DFT results

- Ti2Mo2CN in Imm2: DFT-LDA density of states within about 0.2 eV of the Fermi level 0.815 states/eV per atom
- ZrReSe4 in C2/m, sheet, 2 layers: r²SCAN+rVV10 (remark: doubtful: the cells may differ in a second way, such as a distortion that only some of them made, so their differences needn't come from the stated change) density of states within about 0.2 eV of the Fermi level 0.356 states/eV per atom
- Mg2Sc2Zr in I4/mmm: hybrid DFT (HSE06) density of states within about 0.2 eV of the Fermi level 0.602 states/eV per atom
- CuPtSb in F-43m, (110) surface, 8.6 Å film: AM05 density of states within about 0.2 eV of the Fermi level 0.508 states/eV per atom
- GeSi3VW in P4mm, (110) slab, thickness t = 4.5 Å: DFT (PBEsol) density of states within about 0.2 eV of the Fermi level 0.758 states/eV per atom
- Al7La6 in R-3m, (10-11) slab, thickness t = 14.9 Å: BLYP density of states within about 0.2 eV of the Fermi level 0.891 states/eV per atom
- RhPtCu2 in R3m, (11-20) surface, 5.3 Å film: HSE12 density of states within about 0.2 eV of the Fermi level 0.380 states/eV per atom
- Pd3Au2AgSn6 in C2/m, (100) surface, 13.2 Å film: HISS (remark: doubtful) density of states within about 0.2 eV of the Fermi level 0.285 states/eV per atom
- CoPt2Cu in P4/mmm, (110) surface, 3.8 Å film: HLE17 density of states within about 0.2 eV of the Fermi level 0.725 states/eV per atom, spin polarisation near the Fermi level -55.76 %, largest spin moment on one atom 2.103 μB
- BaInPtZn in R3m: hybrid DFT (HSE06) density of states within about 0.2 eV of the Fermi level 0.365 states/eV per atom, mean Fermi velocity 5.988 10⁵ m/s
- Al2GaRhSc3Sn2, (010) thin film, ~12 Å thick ({10-10} of the parent hexagonal lattice), outermost Sc replaced by Zr: BEEF-vdW density of states within about 0.2 eV of the Fermi level 0.323 states/eV per atom
- Co3Ti in I4/mmm, (100) slab, thickness t = 7.1 Å: TASK (remark: doubtful) density of states within about 0.2 eV of the Fermi level 0.723 states/eV per atom, spin polarisation near the Fermi level -62.55 %, largest spin moment on one atom 1.969 μB